Simulation summary

rhombohedral InSe(0001) contacted by cubic LaSn$_{3}$(111) by r2SCAN+rVV10 with HSE06 band edges (remark: this method failed a lab check: a barrier's change between two metals on one substrate) -> n-SBH -0.34 eV, p-SBH 1.47 eV
Ta$_{3}$N$_{5}$(011) (pseudobrookite structure)–TiAl(101) interface by r2SCAN+rVV10 with HSE06 band edges -> n-SBH 0.21 eV